When Lu2Co15Ru2 (R-3m) is calculated with r²SCAN, the shear modulus G is 75 GPa and the Young's modulus (Y) is 198 GPa.
We ran r²SCAN on WFeB (#62) and found that its shear modulus G is 177 GPa and its Young's modulus (Y) is 441 GPa.
When Li2YbGeTe4 (I-42m) is calculated with r2SCAN+rVV10, the shear modulus G is 12 GPa and the Young's modulus (Y) is 31 GPa.
When MnCrTa2N2 (P4mm) is calculated with r²SCAN, the shear modulus G is 135 GPa and the Young's modulus (Y) is 337 GPa.
We ran r²SCAN on gallium phosphate (#80) and found that its shear modulus G is 13 GPa and its Young's modulus (Y) is 33 GPa.
When BiMnO₂F (#8) is calculated with r2SCAN+rVV10, the shear modulus G is 22 GPa and the Young's modulus (Y) is 57 GPa.
When P2SeS4 (I-4) is calculated with r²SCAN, the shear modulus G is 9 GPa and the Young's modulus (Y) is 22 GPa.
We ran r2SCAN+U on CuGaCrO₄ (#15) and found that its shear modulus G is 79 GPa and its Young's modulus (Y) is 208 GPa.
We ran r²SCAN on Ti5Mo2 (R-3m) and found that its shear modulus G is 32 GPa and its Young's modulus (Y) is 88 GPa.
When Ba₄TiIr₂O₁₂ (#186) is calculated with r²SCAN, the shear modulus G is 38 GPa and the Young's modulus (Y) is 100 GPa.
We ran r²SCAN on CaMnIrO₆ (#163) and found that its shear modulus G is 54 GPa and its Young's modulus (Y) is 140 GPa.
When CoRu₄Rh₃ (#187) is calculated with r²SCAN, the shear modulus G is 142 GPa and the Young's modulus (Y) is 367 GPa.
We ran r²SCAN on Ni₄Pd₃Cu (#123) and found that its shear modulus G is 70 GPa and its Young's modulus (Y) is 187 GPa.
When Fe₃Ti₂SiO₁₀ (#1) is calculated with r2SCAN+U, the shear modulus G is 57 GPa and the Young's modulus (Y) is 147 GPa.
When YTiNbMo₂O₁₂ (#8) is calculated with r2SCAN+rVV10, the shear modulus G is 40 GPa and the Young's modulus (Y) is 99 GPa.
When CuCd₄O₅ (#12) is calculated with r2SCAN+U, the shear modulus G is 50 GPa and the Young's modulus (Y) is 135 GPa.